Calculated properties

1. gaseous ZnEt2(AsH3), name: (arsine)diethylzinc: ωB97M-V//ωB97X-D3(BJ) C 2p character of the orbital vacated on vertical ionization 79 %, H 1s character of the orbital vacated on vertical ionization 10 %, C 2s character of the orbital vacated on vertical ionization 6 %, fraction of the orbital vacated by vertical ionization not spanned by the occupied free-atom shells 5 %, rms radius of the hole orbital for vertical ionization 2.3 angstrom
2. gaseous InMe3(NHMe2), name: (dimethylamine)trimethylindium: ωB97M-V//ωB97X-D3(BJ) C 2p character of the orbital vacated on vertical ionization 76 %, In 5p character of the orbital vacated on vertical ionization 11 %, H 1s character of the orbital vacated on vertical ionization 5 %, C 2s character of the orbital vacated on vertical ionization 5 %, rms radius of the hole orbital for vertical ionization 2.1 angstrom
3. gaseous LiCp, name: (cyclopentadienyl)lithium: ωB97M-V//ωB97X-D3(BJ) C 2p character of the orbital vacated on vertical ionization 98 %, rms radius of the hole orbital for vertical ionization 1.7 angstrom
4. gaseous Zn(allyl)Cl, name: (allyl)chlorozinc: ωB97M-V//ωB97X-D3(BJ) C 2p character of the orbital vacated on vertical ionization 84 %, Zn 4s character of the orbital vacated on vertical ionization 7 %, rms radius of the hole orbital for vertical ionization 1.9 angstrom
5. gaseous SnMe3Et, name: ethyltrimethyltin: ωB97M-V//ωB97X-D3(BJ) C 2p character of the orbital vacated on vertical ionization 65 %, Sn 5p character of the orbital vacated on vertical ionization 17 %, H 1s character of the orbital vacated on vertical ionization 13 %, rms radius of the hole orbital for vertical ionization 2.0 angstrom
6. gaseous Ga(EtCp)Me2, name: (ethylcyclopentadienyl)dimethylgallium: ωB97M-V//ωB97X-D3(BJ) C 2p character of the orbital vacated on vertical ionization 90 %, Ga 4p character of the orbital vacated on vertical ionization 4 %, rms radius of the hole orbital for vertical ionization 1.9 angstrom
7. gaseous ZrCp(OH)3, name: (cyclopentadienyl)trihydroxozirconium: ωB97M-V//ωB97X-D3(BJ) C 2p character of the orbital vacated on vertical ionization 83 %, O 2p character of the orbital vacated on vertical ionization 7 %, Zr 4d character of the orbital vacated on vertical ionization 7 %, rms radius of the hole orbital for vertical ionization 1.9 angstrom
8. gaseous GeH2Et2, name: diethylgermane: ωB97M-V//ωB97X-D3(BJ) C 2p character of the orbital vacated on vertical ionization 61 %, Ge 4p character of the orbital vacated on vertical ionization 19 %, H 1s character of the orbital vacated on vertical ionization 16 %, rms radius of the hole orbital for vertical ionization 2.0 angstrom
9. gaseous Ir(C5Me5)(C2H4)2, name: bis(ethylene)(pentamethylcyclopentadienyl)iridium: ωB97M-V//ωB97X-D3(BJ) C 2p character of the orbital vacated on vertical ionization 77 %, Ir 5d character of the orbital vacated on vertical ionization 12 %, H 1s character of the orbital vacated on vertical ionization 8 %, rms radius of the hole orbital for vertical ionization 2.3 angstrom
10. gaseous Ag(allyl), name: (allyl)silver: ωB97M-V//ωB97X-D3(BJ) C 2p character of the orbital vacated on vertical ionization 72 %, Ag 5s character of the orbital vacated on vertical ionization 20 %, rms radius of the hole orbital for vertical ionization 2.1 angstrom
11. gaseous InMe(OH2), name: aqua(methyl)indium: ωB97M-V//ωB97X-D3(BJ) C 2p character of the orbital vacated on vertical ionization 34 %, In 5s character of the orbital vacated on vertical ionization 31 %, In 5p character of the orbital vacated on vertical ionization 24 %, C 2s character of the orbital vacated on vertical ionization 4 %, fraction of the orbital vacated by vertical ionization not spanned by the occupied free-atom shells 5 %, rms radius of the hole orbital for vertical ionization 2.0 angstrom
12. gaseous GeH3(iBu), name: isobutylgermane: ωB97M-V//ωB97X-D3(BJ) C 2p character of the orbital vacated on vertical ionization 59 %, Ge 4p character of the orbital vacated on vertical ionization 20 %, H 1s character of the orbital vacated on vertical ionization 17 %, rms radius of the hole orbital for vertical ionization 2.0 angstrom
13. gaseous ZrCl3(OPh), name: trichloro(phenoxo)zirconium: ωB97M-V//ωB97X-D3(BJ) C 2p character of the orbital vacated on vertical ionization 81 %, O 2p character of the orbital vacated on vertical ionization 13 %, rms radius of the hole orbital for vertical ionization 2.1 angstrom
14. gaseous WF5(OSiMe3), name: pentafluoro(trimethylsiloxo)tungsten: ωB97M-V//ωB97X-D3(BJ) C 2p character of the orbital vacated on vertical ionization 60 %, Si 3p character of the orbital vacated on vertical ionization 12 %, O 2p character of the orbital vacated on vertical ionization 11 %, H 1s character of the orbital vacated on vertical ionization 8 %, rms radius of the hole orbital for vertical ionization 2.0 angstrom
15. gaseous Si(CH2SiMe3)F3, name: trifluoro(trimethylsilylmethyl)silane: ωB97M-V//ωB97X-D3(BJ) C 2p character of the orbital vacated on vertical ionization 68 %, Si 3p character of the orbital vacated on vertical ionization 15 %, H 1s character of the orbital vacated on vertical ionization 10 %, rms radius of the hole orbital for vertical ionization 1.9 angstrom
16. gaseous RhCp(CO)(N2), name: carbonyl(cyclopentadienyl)(dinitrogen)rhodium: ωB97M-V//ωB97X-D3(BJ) C 2p character of the orbital vacated on vertical ionization 49 %, Rh 4d character of the orbital vacated on vertical ionization 39 %, N 2p character of the orbital vacated on vertical ionization 6 %, O 2p character of the orbital vacated on vertical ionization 4 %, rms radius of the hole orbital for vertical ionization 2.0 angstrom
17. gaseous Ir(EtCp)(CO), name: carbonyl(ethylcyclopentadienyl)iridium: ωB97M-V//ωB97X-D3(BJ) (remark: a ground state's spin is unsure) C 2p character of the orbital vacated on vertical ionization 34 %, Ir 5d character of the orbital vacated on vertical ionization 32 %, Ir 6s character of the orbital vacated on vertical ionization 26 %, fraction of the orbital vacated by vertical ionization not spanned by the occupied free-atom shells 4 %, rms radius of the hole orbital for vertical ionization 1.9 angstrom
18. gaseous B(tBu)Cl2, name: (tert-butyl)dichloroborane: ωB97M-V//ωB97X-D3(BJ) C 2p character of the orbital vacated on vertical ionization 45 %, Cl 3p character of the orbital vacated on vertical ionization 29 %, H 1s character of the orbital vacated on vertical ionization 13 %, B 2p character of the orbital vacated on vertical ionization 6 %, rms radius of the hole orbital for vertical ionization 2.1 angstrom
19. gaseous (CH2SiH2)3, name: 1,3,5-trisilacyclohexane: ωB97M-V//ωB97X-D3(BJ) C 2p character of the orbital vacated on vertical ionization 46 %, H 1s character of the orbital vacated on vertical ionization 29 %, Si 3p character of the orbital vacated on vertical ionization 23 %, rms radius of the hole orbital for vertical ionization 2.4 angstrom
20. gaseous BH2Et, name: ethylborane: ωB97M-V//ωB97X-D3(BJ) C 2p character of the orbital vacated on vertical ionization 48 %, H 1s character of the orbital vacated on vertical ionization 29 %, B 2p character of the orbital vacated on vertical ionization 18 %, rms radius of the hole orbital for vertical ionization 1.7 angstrom
21. gaseous In(vinyl), name: vinylindium: ωB97M-V//ωB97X-D3(BJ) C 2p character of the orbital vacated on vertical ionization 31 %, In 5s character of the orbital vacated on vertical ionization 27 %, In 5p character of the orbital vacated on vertical ionization 25 %, H 1s character of the orbital vacated on vertical ionization 7 %, C 2s character of the orbital vacated on vertical ionization 6 %, fraction of the orbital vacated by vertical ionization not spanned by the occupied free-atom shells 4 %
22. gaseous InEt, name: ethylindium: ωB97M-V//ωB97X-D3(BJ) C 2p character of the orbital vacated on vertical ionization 40 %, In 5p character of the orbital vacated on vertical ionization 25 %, In 5s character of the orbital vacated on vertical ionization 21 %, H 1s character of the orbital vacated on vertical ionization 6 %, fraction of the orbital vacated by vertical ionization not spanned by the occupied free-atom shells 5 %, rms radius of the hole orbital for vertical ionization 2.1 angstrom
23. gaseous GaMe2(vinyl), name: dimethyl(vinyl)gallium: ωB97M-V//ωB97X-D3(BJ) C 2p character of the orbital vacated on vertical ionization 67 %, H 1s character of the orbital vacated on vertical ionization 14 %, Ga 4p character of the orbital vacated on vertical ionization 11 %, C 2s character of the orbital vacated on vertical ionization 5 %, rms radius of the hole orbital for vertical ionization 2.0 angstrom
24. gaseous CH2FCH2, name: 2-fluoroethyl radical: ωB97M-V//ωB97X-D3(BJ) C 2p character of the orbital vacated on vertical ionization 87 %, H 1s character of the orbital vacated on vertical ionization 10 %, rms radius of the hole orbital for vertical ionization 1.3 angstrom
25. gaseous InMe3(C2H4), name: (ethylene)trimethylindium: ωB97M-V//ωB97X-D3(BJ) C 2p character of the orbital vacated on vertical ionization 76 %, In 5p character of the orbital vacated on vertical ionization 11 %, H 1s character of the orbital vacated on vertical ionization 5 %, C 2s character of the orbital vacated on vertical ionization 4 %, rms radius of the hole orbital for vertical ionization 2.0 angstrom
26. gaseous TMDSO, name: 1,1,3,3-tetramethyldisiloxane: ωB97M-V//ωB97X-D3(BJ) C 2p character of the orbital vacated on vertical ionization 37 %, O 2p character of the orbital vacated on vertical ionization 34 %, H 1s character of the orbital vacated on vertical ionization 17 %, Si 3p character of the orbital vacated on vertical ionization 5 %, rms radius of the hole orbital for vertical ionization 2.3 angstrom
27. gaseous Y(EtCp)3, name: tris(ethylcyclopentadienyl)yttrium: ωB97M-V//ωB97X-D3(BJ) C 2p character of the orbital vacated on vertical ionization 98 %, rms radius of the hole orbital for vertical ionization 2.9 angstrom
28. gaseous Ru(C2Me2)(CO)4, name: (2-butyne)tetracarbonylruthenium: ωB97M-V//ωB97X-D3(BJ) C 2p character of the orbital vacated on vertical ionization 38 %, Ru 4d character of the orbital vacated on vertical ionization 38 %, C 2s character of the orbital vacated on vertical ionization 11 %, O 2p character of the orbital vacated on vertical ionization 7 %, rms radius of the hole orbital for vertical ionization 1.9 angstrom
29. gaseous 2-C5F8, name: octafluoro-2-pentyne: ωB97M-V//ωB97X-D3(BJ) C 2p character of the orbital vacated on vertical ionization 84 %, F 2p character of the orbital vacated on vertical ionization 10 %, fraction of the orbital vacated by vertical ionization not spanned by the occupied free-atom shells 5 %, rms radius of the hole orbital for vertical ionization 1.5 angstrom
30. gaseous AsPhCl2, name: dichloro(phenyl)arsine: ωB97M-V//ωB97X-D3(BJ) C 2p character of the orbital vacated on vertical ionization 93 %, Cl 3p character of the orbital vacated on vertical ionization 5 %, rms radius of the hole orbital for vertical ionization 1.9 angstrom
31. gaseous RhCp2, name: bis(cyclopentadienyl)rhodium: ωB97M-V//ωB97X-D3(BJ) C 2p character of the orbital vacated on vertical ionization 53 %, Rh 4d character of the orbital vacated on vertical ionization 46 %, rms radius of the hole orbital for vertical ionization 2.0 angstrom
32. gaseous NbF5(C2H4), name: (ethylene)pentafluoroniobium: ωB97M-V//ωB97X-D3(BJ) C 2p character of the orbital vacated on vertical ionization 82 %, F 2p character of the orbital vacated on vertical ionization 12 %, fraction of the orbital vacated by vertical ionization not spanned by the occupied free-atom shells 4 %, rms radius of the hole orbital for vertical ionization 1.6 angstrom